Computed values

| crystal | case | functional | remark | result |
|---|---|---|---|---|
| amorphous Ta2O5 with 4.7 OH per nm² | reaction MoCl5 → MoCl4* + Cl* (with one of the surface's O pulled off it and onto the Mo in the product's settled form), 1.27 nm² cell | rev-vdW-DF2//r2SCAN+rVV10 | not checked against measurements; one patch of a glass that a learned potential made; other bonds change too; the slab has a lower form | energy change from isolated reactants to adsorbed products, surface annealed -2.55 eV |
| Si(100)-(2×1):NH₂,H (one pair per dimer, NH₂ confined to one side of the dimer row) | reaction [C4H9S]* + MoCl5 → Cl* + [C4H9S]MoCl4 at a full inhibitor layer of butanethiol (bound by BuSH + NH2* → C4H9S* + NH3; 3.4 per nm²), A = 1.18 nm² per cell | rev-vdW-DF2//r2SCAN+rVV10 | not checked against measurements | final-state energy with products adsorbed, relative to reactants at infinite separation -1.04 eV; E(separated products) − E(separated reactants) -0.36 eV |
| clean Mo(110) surface | reaction MoO2Cl2 → MoO2Cl* + Cl* at a full inhibitor layer of iodoethane (bound by EtI → C2H5* + I*; 2.6 per nm²), less one molecule per cell,, A = 1.54 nm² per cell | r2SCAN+rVV10 | not checked against measurements; the inhibitors move aside, over an unknown barrier | final-state energy with products adsorbed, relative to reactants at infinite separation -5.00 eV |
| W(110), with half a layer of O in threefold hollows (2×1) | reaction Ru(EtCp)2 → C14H17Ru* + H* (by C-H scission, with the H going to the surface's O; Ru(EtCp)2 = bis(ethylcyclopentadienyl)ruthenium), 1.13 nm² cell | rev-vdW-DF2//r2SCAN+rVV10 | not checked against measurements | final-state energy with products adsorbed, relative to reactants at infinite separation -0.62 eV |
| β-Si3N4(0001) with 6.0 OH and 6.0 NH per nm², carrying the product of O-H* + RuCpEt(CO)2 → O-Ru(C5H5)(CO)2* + C2H6 | reaction Ru(C5H5)(CO)2* + H2 → RuH(C5H5)(CO)2* + H* (with that H on an atom that held the fragment), 1.50 nm² cell | r2SCAN+rVV10 | not checked against measurements; a product has no bond to the surface, and might desorb; other bonds change too; the slab has a lower form | energy change from isolated reactants to adsorbed products, surface annealed -0.75 eV |
| amorphous WO3 with 4.1 OH per nm² (a model of tungsten's native oxide), carrying the product of O-H* + Ru(EtCp)(dmpd) → O-Ru(EtCp)* + Hdmpd | reaction Ru(EtCp)* + H2 → RuH* + EtCpH, A = 1.46 nm² per cell | r2SCAN+rVV10 | not checked against measurements; a structure isn't fully relaxed; one patch of a glass that a learned potential made; the precursor's own reaction is doubtful | E(separated products) − E(separated reactants) 3.63 eV; ΔE_des (gaseous product) 3.64 eV |
| clean distorted cubic-phase TaN(100) | reaction Ru(dmbd)(CO)3 → C9H9O3Ru* + H* (by C-H scission, with the H going to the surface's N; Ru(dmbd)(CO)3 = tricarbonyl(2,3-dimethylbutadiene)ruthenium), A = 1.54 nm² per cell | optB88-vdW//r2SCAN+rVV10 | not checked against measurements; a structure isn't fully relaxed; its electronic state is in doubt; the ideal slab's distortion is peculiar to this cell | final-state energy with products adsorbed, relative to reactants at infinite separation -2.12 eV |
| hydroxylated m-ZrO₂(1̄11) with 4.5 bridging OH/nm² | reaction [C4H9S]* + Zr(NMe2)4 → NMe2* + [C4H9S]Zr(NMe2)3 (Zr(NMe2)4 = tetrakis(dimethylamido)zirconium) at a full inhibitor layer of butanethiol (bound by BuSH + OH* → C4H9S* + H2O; 3.0 per nm²), less one molecule per cell,, A = 1.33 nm² per cell | rev-vdW-DF2//r2SCAN+rVV10 | not checked against measurements | E(separated products) − E(separated reactants) 0.50 eV |
| amorphous HfO₂ film surface with an areal OH density of 6.7/nm² | reaction Mo(NMe2)4 → Mo(NMe2)3* + NMe2* (Mo(NMe2)4 = tetrakis(dimethylamido)molybdenum), A = 1.19 nm² per cell | r2SCAN+rVV10 | not checked against measurements; one patch of a glass that a learned potential made; other bonds change too | energy change from isolated reactants to adsorbed products, surface annealed -0.34 eV |
| amorphous Al₂O₃ with a surface F density of 7.2 nm⁻² | reaction Hf(MeCp)2Me(OMe) → Hf(MeCp)2(OMe)* + Me* (Hf(MeCp)2Me(OMe) = methoxo(methyl)bis(methylcyclopentadienyl)hafnium), A = 2.22 nm² per cell | HSE06-D3(BJ)//r2SCAN+rVV10 | not checked against measurements; a structure isn't fully relaxed; one patch of a glass that a learned potential made; the slab has a lower form | final-state energy with products adsorbed, relative to reactants at infinite separation -1.48 eV |
| clean (100)-oriented TiN surface | reaction Ru(chd)(CO)3 → Ru(chd)(CO)2* + CO* (Ru(chd)(CO)3 = tricarbonyl(1,3-cyclohexadiene)ruthenium) at a full inhibitor layer of 3-hexyne (bound by hexyne → C6H9* + ½ H2; 2.8 per nm²), A = 1.78 nm² per cell | rev-vdW-DF2//r2SCAN+rVV10 | not checked against measurements | final-state energy with products adsorbed, relative to reactants at infinite separation 0.83 eV |
| clean Ru(0001) surface | reaction C4H7O2* + H2O → nPrCOOH + OH* at a full inhibitor layer of butanoic acid (bound by nPrCOOH → C4H7O2* + ½ H2; 6.3 per nm²), A = 1.57 nm² per cell | r2SCAN+rVV10 | this method missed its lab check on layers' densities and losses | final-state energy with products adsorbed, relative to reactants at infinite separation 0.16 eV; E(separated products) − E(separated reactants) 1.67 eV; ΔE_des (gaseous product) 1.51 eV |
| bare C54-TiSi2(001) | reaction Hf(MeCp)2Me2 → Hf(MeCp)2Me* + Me* (Hf(MeCp)2Me2 = dimethylbis(methylcyclopentadienyl)hafnium), 1.57 nm² cell | optB88-vdW//r2SCAN+rVV10 | not checked against measurements; its electronic state is in doubt; other bonds change too; the slab has a lower form | final-state energy with products adsorbed, relative to reactants at infinite separation -1.89 eV |
| dried amorphous SiO2, with strained, exposed Si and 1.4 free OH per nm² | reaction [C2H6N]* + Ru(tmm)(CO)3 → [C2H6N]Ru(tmm)(CO)2* + CO (Ru(tmm)(CO)3 = tricarbonyl(trimethylenemethane)ruthenium) at a full inhibitor layer of (dimethylamino)trimethylsilane (bound by SiMe3(NMe2) → SiC3H9* + C2H6N*; 0.7 per nm²), 1.45 nm² cell | ωB97M-V//r2SCAN+rVV10 | not checked against measurements; one patch of a glass that a learned potential made; the slab has a lower form | final-state energy with products adsorbed, relative to reactants at infinite separation 0.81 eV; E(separated products) − E(separated reactants) 1.01 eV |
| clean Cu(111) surface | reaction Ru(EtCp)2 → C14H17Ru* + H* (by C-H scission; Ru(EtCp)2 = bis(ethylcyclopentadienyl)ruthenium) at a full inhibitor layer of (dimethylamino)dimethyl(octyl)silane (bound by SiMe2(nOct)(NMe2) → SiC12H28N* + ½ H2; 1.3 per nm²), A = 1.48 nm² per cell | rev-vdW-DF2//r2SCAN+rVV10 | not checked against measurements; the inhibitors move aside, over an unknown barrier | final-state energy with products adsorbed, relative to reactants at infinite separation 0.31 eV |
| clean NiSi(010) (Pnma setting, b the shortest axis) | reaction Hf(NMe2)4 → C8H23HfN4* + H* (by C-H scission; Hf(NMe2)4 = tetrakis(dimethylamido)hafnium) at a full inhibitor layer of butanethiol (bound by BuSH → C4H9S* + H*; 4.4 per nm²), less one molecule per cell,, A = 1.13 nm² per cell | rev-vdW-DF2//r2SCAN+rVV10 | not checked against measurements; a product has no bond to the surface, and might desorb; the inhibitors move aside, over an unknown barrier; the reference layer relaxed to a lower form; the slab has a lower form | final-state energy with products adsorbed, relative to reactants at infinite separation 1.01 eV |